crystal & symmetry & method & mean atomic volume [Å^3/atom] \\
\hline
IrRh2Ga3 & P4/mmm & BLYP & 15.1 \\
vanadium tungsten carbide (V$_2$W$_2$C$_3$) & Imm2, No. 44 & DFT-r2SCAN & 10.7 \\